DFT results

the barium gold thorium oxide BaAu2ThO4 (C2/m) was studied in DFT-HSE06, where its calculated bandgap energy equals 3.82 eV.
Within DFT-HSE06, the sodium magnesium antimonide NaMgSb (F-43m) is found to have a calculated bandgap energy of 1.84 eV.